Computed values

TiZnIn in P6₃/mmc was studied in DFT-HSE06, where its calculated Eg equals 0.0 eV.

MgAlAsSe in R3m was studied in DFT-r2SCAN, where its calculated Eg equals 2.4 eV.

Within GW (G0W0 from r2SCAN), ZnSnO2 in Imma is found to have a calculated Eg of 2.3 eV.

Co6CdHg2Si3 in Cmmm was studied in DFT-HSE06, where its calculated Eg equals 0.0 eV.

Mg₂HfGeO₆ in R3 (uniaxial strain ∥ [0001]: +1.2%) was studied in DFT-r2SCAN, where its calculated Eg equals 4.7 eV.

Within DFT-r2SCAN, Nb₆AlGa in Pm3̄ (lattice fixed to that of Nb₆AlSn) is found to have a calculated Eg of 0.0 eV.

4H-GeC (uniaxial strain ∥ [0001]: -3%) was studied in RS-DDH, where its calculated Eg equals 2.8 eV.

HgMg₂SeTe₂ in C222 was studied in DFT-HSE06, where its calculated Eg equals 1.0 eV.

Ni₃AuS in Pm3̄m was studied in DFT-HSE06, where its calculated Eg equals 0.0 eV.

K₄CuAgSbBi in Cm (uniaxial [001] strain of +1.5%, laterally clamped) was studied in GW (G0W0 from r2SCAN), where its calculated Eg equals 1.7 eV.

LaFeSi₃ in I4mm (uniaxial strain ∥ [110]: -3%) was studied in MS-PBEl, where its calculated Eg equals 0.0 eV.

Within HSE12s+SOC, ScAsSb in P4/nmm is found to have a calculated Eg of 0.0 eV.

PbHgS₂ in P3m1 (lattice fixed to that of SnHgS₂) was studied in SCAN, where its calculated Eg equals 0.0 eV.

TiMnV₄Mo₂ in Pmmn (-2.4% (001) biaxial strain) was studied in DFT-PBEsol, where its calculated Eg equals 0.0 eV.

Sn₅GeSe₆ in C2/m was studied in DFT-HSE06, where its calculated Eg equals 0.0 eV.

Ga₃AlSe₃S in P3m1 was studied in HSE06+D3, where its calculated Eg equals 1.9 eV.